When Hf on Mg's site in rutile MgF2 in P42/mnm is calculated with DFT-HSE06, the shortest Hf–F bond length, q = +2 is 1.99 Å, the displacement of Hf from the lattice site in charge state +2 is 0.01 Å, the shortest Hf–F bond length, q = +1 is 2.03 Å, the displacement of Hf from the lattice site in charge state +1 is 0.01 Å, the shortest Hf–F bond length, q = 0 is 2.11 Å and the displacement of Hf from the lattice site in charge state 0 is 0.13 Å.